Computed values

HfZr2N3 [P-3m1]
functional: r2SCAN
bulk modulus: 268 GPa

CuGaGeTe4 [I-4]
functional: r²SCAN+rVV10
bulk modulus: 40 GPa

tetragonal Br2 O1 Rb4 [No. 139]
functional: r²SCAN+rVV10
bulk modulus: 17 GPa

hexagonal Mo1 N2 Ti1 [No. 187]
functional: r2SCAN
bulk modulus: 321 GPa

monoclinic K2 Mg2 O3 [No. 14]
functional: r2SCAN
bulk modulus: 75 GPa

hexagonal Li1 N3 Ta2 [No. 193]
functional: r2SCAN
bulk modulus: 258 GPa

orthorhombic Al1 Cu2 La1 Ni2 [No. 65]
functional: r2SCAN
bulk modulus: 117 GPa

tetragonal B2 C2 Ce1 [No. 127]
functional: PBEsol
bulk modulus: 175 GPa